Calculated properties

At the r²SCAN+rVV10 level, one CH4 molecule in amorphous TiSi2O6 (at one cell's bottleneck, in a ring of 4 Ti, 4 Si and 8 O atoms, centred 1.79 Å from the nearest atom of the undisturbed glass, closest contact H to O 2.20 Å, at the transition state) (remark: a learned potential made the glass; bonds of the glass change) shows a harmonic wavenumber of the guest with the glass held still (7th highest mode) of 1370 cm-1, a harmonic wavenumber of the guest with the glass held still (8th highest mode) of 1350 cm-1, a harmonic wavenumber of the guest with the glass held still (9th highest mode) of 1320 cm-1, a harmonic wavenumber of the guest with the glass held still (10th highest mode) of 500 cm-1, a harmonic wavenumber of the guest with the glass held still (11th highest mode) of 460 cm-1 and a harmonic wavenumber of the guest with the glass held still (12th highest mode) of 340 cm-1.
According to r²SCAN+rVV10, one triplet O2 molecule in GeSe₂ glass (transition state with closest guest–host pair O···Se at 2.76 Å, in one cell's bottleneck centred 2.12 Å from the nearest atom of the glass without the guest) (remark: a learned potential made the glass; the search can miss sites where the gas takes an electron or reacts; the top is approximate, as no saddle converged) has a harmonic wavenumber of the guest with the glass held still (highest mode) of 1480 cm-1, a harmonic wavenumber of the guest with the glass held still (2nd highest mode) of 190 cm-1, a harmonic wavenumber of the guest with the glass held still (3rd highest mode) of 180 cm-1, a harmonic wavenumber of the guest with the glass held still (4th highest mode) of 120 cm-1 and a harmonic wavenumber of the guest with the glass held still (5th highest mode) of 90 cm-1.